Calculated properties

In4 Ir2 Y5 [Pbam]
functional: r²SCAN
states at the Fermi level per eV per atom of its element (Y 4d): 0.57
states at the Fermi level per eV per atom of its element (Ir 5d): 0.31
states at the Fermi level per eV per atom of its element (In 5s): 0.034
states at the Fermi level per eV per atom of its element (In 5p): 0.43

Bi1 K3 Pm2 Se6 [C2/m]
functional: r2SCAN+rVV10
electron density of states mass: 1.6 m_e
effective density of conduction states at 300 K: 5e+19 per cm³
distance to the next conduction band: 0.24 eV
hole mass: 1.8 m_e
hole density of states mass: 5.8 m_e
effective density of valence states at 300 K: 3.5e+20 per cm³

Au2 Nb2 Pt1 [Immm]
functional: r²SCAN
calculated band gap with spin-orbit coupling: 0.00 eV

Be1 Te2 Zn1 [Cm]
functional: r2SCAN+rVV10
energy above hull: 27 meV/atom
cohesive energy: 3.12 eV/atom
density: 5.43 g/cm³
formation energy with spin-orbit coupling: -0.461 eV/atom